First-principles data

At the r2SCAN+rVV10 level, amorphous SiCN:H (65 at.% Si, 6 at.% C, 7 at.% N and 22 at.% H, 2.010 g/cc) (remark: a learned potential made the glass; the alloy has partly unmixed; this method failed its lab check; its conductivities tend to be low) shows a thermal conductivity (Allen-Feldman, 100 K) of 0.318 W m⁻¹ K⁻¹, a thermal conductivity (Allen-Feldman, 150 K) of 0.415 W m⁻¹ K⁻¹, a thermal conductivity (Allen-Feldman, 200 K) of 0.472 W m⁻¹ K⁻¹, a thermal conductivity (Allen-Feldman, 250 K) of 0.506 W m⁻¹ K⁻¹, a thermal conductivity (Allen-Feldman, 400 K) of 0.552 W m⁻¹ K⁻¹ and a thermal conductivity (Allen-Feldman, 500 K) of 0.565 W m⁻¹ K⁻¹.
According to r2SCAN+rVV10, amorphous In–Al–Mg–O (31.8 at.% In, 5.3 at.% Al, 3.7 at.% Mg and 59.3 at.% O) (remark: a learned potential made the glass; this method failed its lab check; its conductivities tend to be low) has a thermal conductivity (Allen-Feldman, 100 K) of 0.412 W m⁻¹ K⁻¹, a thermal conductivity (Allen-Feldman, 150 K) of 0.548 W m⁻¹ K⁻¹, a thermal conductivity (Allen-Feldman, 200 K) of 0.644 W m⁻¹ K⁻¹, a thermal conductivity (Allen-Feldman, 250 K) of 0.710 W m⁻¹ K⁻¹, a thermal conductivity (Allen-Feldman, 400 K) of 0.811 W m⁻¹ K⁻¹ and a thermal conductivity (Allen-Feldman, 500 K) of 0.840 W m⁻¹ K⁻¹.
At the r2SCAN+rVV10 level, amorphous Hf51La29Sc20 oxynitride with 19% N (remark: a learned potential made the glass; this method failed its lab check; its conductivities tend to be low) shows a thermal conductivity (Allen-Feldman, 100 K) of 0.393 W m⁻¹ K⁻¹, a thermal conductivity (Allen-Feldman, 150 K) of 0.536 W m⁻¹ K⁻¹, a thermal conductivity (Allen-Feldman, 200 K) of 0.641 W m⁻¹ K⁻¹, a thermal conductivity (Allen-Feldman, 250 K) of 0.715 W m⁻¹ K⁻¹, a thermal conductivity (Allen-Feldman, 400 K) of 0.831 W m⁻¹ K⁻¹ and a thermal conductivity (Allen-Feldman, 500 K) of 0.865 W m⁻¹ K⁻¹.
At the r2SCAN+rVV10 level, amorphous Ge34As29Se37 (remark: a learned potential made the glass; this method failed its lab check; its conductivities tend to be low) shows a thermal conductivity (Allen-Feldman, 600 K) of 0.189 W m⁻¹ K⁻¹.
According to r2SCAN+rVV10, amorphous Hf–Bi–Si–O (18.9 at.% Hf, 9.8 at.% Bi, 6.3 at.% Si and 65 at.% O) (remark: a learned potential made the glass; this method failed its lab check; its conductivities tend to be low) has a thermal conductivity (Allen-Feldman, 600 K) of 0.753 W m⁻¹ K⁻¹.
According to r2SCAN+rVV10, amorphous Si–B–Al–O (19.8 at.% Si, 8.3 at.% B, 7.9 at.% Al and 64 at.% O) (remark: a learned potential made the glass; the cells have voids; this method failed its lab check; its conductivities tend to be low) has a thermal conductivity (Allen-Feldman, 600 K) of 0.998 W m⁻¹ K⁻¹.
At the r2SCAN+rVV10 level, amorphous SiCO (atomic ratio Si:C:O = 64:29:7, 2.610 g/cc) (remark: a learned potential made the glass; this method failed its lab check; its conductivities tend to be low) shows a thermal conductivity (Allen-Feldman, 600 K) of 1.00 W m⁻¹ K⁻¹.
According to r2SCAN+rVV10, amorphous Ta80Ti13Si7 oxide (remark: a learned potential made the glass; this method failed its lab check; its conductivities tend to be low) has a thermal conductivity (Allen-Feldman, 100 K) of 0.351 W m⁻¹ K⁻¹, a thermal conductivity (Allen-Feldman, 150 K) of 0.472 W m⁻¹ K⁻¹, a thermal conductivity (Allen-Feldman, 200 K) of 0.559 W m⁻¹ K⁻¹, a thermal conductivity (Allen-Feldman, 250 K) of 0.624 W m⁻¹ K⁻¹, a thermal conductivity (Allen-Feldman, 400 K) of 0.737 W m⁻¹ K⁻¹ and a thermal conductivity (Allen-Feldman, 500 K) of 0.776 W m⁻¹ K⁻¹.
At the r2SCAN+rVV10 level, amorphous W–Pb–Te–O (12.6 at.% W, 6.9 at.% Pb, 11.9 at.% Te and 68.6 at.% O) (remark: a learned potential made the glass; this method failed its lab check; its conductivities tend to be low) shows a thermal conductivity (Allen-Feldman, 600 K) of 0.484 W m⁻¹ K⁻¹.
According to r2SCAN+rVV10, amorphous In47Zn27Zr16Ga10 oxide (remark: a learned potential made the glass; this method failed its lab check; its conductivities tend to be low) has a thermal conductivity (Allen-Feldman, 100 K) of 0.460 W m⁻¹ K⁻¹, a thermal conductivity (Allen-Feldman, 150 K) of 0.608 W m⁻¹ K⁻¹, a thermal conductivity (Allen-Feldman, 200 K) of 0.710 W m⁻¹ K⁻¹, a thermal conductivity (Allen-Feldman, 250 K) of 0.779 W m⁻¹ K⁻¹, a thermal conductivity (Allen-Feldman, 400 K) of 0.884 W m⁻¹ K⁻¹ and a thermal conductivity (Allen-Feldman, 500 K) of 0.915 W m⁻¹ K⁻¹.
At the r2SCAN+rVV10 level, amorphous Ti–La–O (21.1 at.% Ti, 14.7 at.% La and 64.2 at.% O) (remark: a learned potential made the glass; this method failed its lab check; its conductivities tend to be low) shows a thermal conductivity (Allen-Feldman, 600 K) of 0.966 W m⁻¹ K⁻¹.
According to r2SCAN+rVV10, amorphous Hf–Sc–O (18.2 at.% Hf, 18.2 at.% Sc and 63.6 at.% O) (remark: a learned potential made the glass; this method failed its lab check; its conductivities tend to be low) has a thermal conductivity (Allen-Feldman, 600 K) of 1.08 W m⁻¹ K⁻¹.
At the r2SCAN+rVV10 level, amorphous Ge34Si31Se35 (remark: a learned potential made the glass; this method failed its lab check; its conductivities tend to be low) shows a thermal conductivity (Allen-Feldman, 100 K) of 0.201 W m⁻¹ K⁻¹, a thermal conductivity (Allen-Feldman, 150 K) of 0.223 W m⁻¹ K⁻¹, a thermal conductivity (Allen-Feldman, 200 K) of 0.233 W m⁻¹ K⁻¹, a thermal conductivity (Allen-Feldman, 250 K) of 0.238 W m⁻¹ K⁻¹, a thermal conductivity (Allen-Feldman, 400 K) of 0.244 W m⁻¹ K⁻¹ and a thermal conductivity (Allen-Feldman, 500 K) of 0.246 W m⁻¹ K⁻¹.
According to r2SCAN+rVV10, amorphous B4N (2.949 g/cc) (remark: a learned potential made the glass; the glass is under strong stress; this method failed its lab check; its conductivities tend to be low) has a thermal conductivity (Allen-Feldman, 600 K) of 2.91 W m⁻¹ K⁻¹.
According to r2SCAN+rVV10, amorphous In–Si–Al–Zn–O (21.2 at.% In, 9.7 at.% Si, 5 at.% Al, 2.7 at.% Zn and 61.4 at.% O) (remark: a learned potential made the glass; this method failed its lab check; its conductivities tend to be low) has a thermal conductivity (Allen-Feldman, 600 K) of 0.760 W m⁻¹ K⁻¹.
According to r2SCAN+rVV10, amorphous Sn–Ga–W–O (21.2 at.% Sn, 9.1 at.% Ga, 3.4 at.% W and 66.3 at.% O) (remark: a learned potential made the glass; this method failed its lab check; its conductivities tend to be low) has a thermal conductivity (Allen-Feldman, 100 K) of 0.414 W m⁻¹ K⁻¹, a thermal conductivity (Allen-Feldman, 150 K) of 0.556 W m⁻¹ K⁻¹, a thermal conductivity (Allen-Feldman, 200 K) of 0.654 W m⁻¹ K⁻¹, a thermal conductivity (Allen-Feldman, 250 K) of 0.723 W m⁻¹ K⁻¹, a thermal conductivity (Allen-Feldman, 400 K) of 0.833 W m⁻¹ K⁻¹ and a thermal conductivity (Allen-Feldman, 500 K) of 0.867 W m⁻¹ K⁻¹.